SnSi5C6 (P3m1), neutral C vacancy (site 4 of 6), 48-atom cell, from the pure elements by PET-OMat-S+D3(BJ) (machine-learned potential) -> formation energy 3.35 eV
rock-salt HfC (Fm-3m), (110) surface, 9.8 Å film by DFT (PBE) -> density of states within about 0.2 eV of the Fermi level 0.316 states/eV per atom
SnHfO<sub>4</sub> (Cmmm, No. 65), (0 1 0) facet, 6.8 Å thin film by DFT (LDA) -> ionization potential 7.88 eV
SnCo<sub>4</sub>V<sub>4</sub>Si<sub>3</sub> (P-43m, No. 215) by DFT (PBE) -> density 6.349 g/cm³, mean distance to the nearest neighbour 2.362 Å, lattice constant a 5.518 Å, mean distance from Si to its 4 nearest neighbours 2.363 Å, mean distance from Sn to its 4 nearest neighbours 2.474 Å
anduoite (RuAs<sub>2</sub>), neutral As vacancy defect (VAs), supercell size: 24 atoms, chemical potential limit: Ru-rich by SevenNet-0 (machine-learned potential) -> formation energy 1.33 eV
TiNiSi2 (Pmn21), (100) surface, 7.6 Å film by DFT (PBEsol) -> density of states within about 0.2 eV of the Fermi level 0.465 states/eV per atom
AlInCu<sub>2</sub>O<sub>4</sub> (P-3m1, No. 164), (11-20) facet, 7.7 Å thin film by PBEsol+U (remark: doubtful: it includes the strain energy of another functional's geometry) -> surface energy 1.00 J/m2
Cs (P6<sub>3</sub>/mmc, No. 194), (0001) facet, 8.8 Å thin film by r2SCAN+D3(BJ) -> density of states within about 0.2 eV of the Fermi level 1.126 states/eV per atom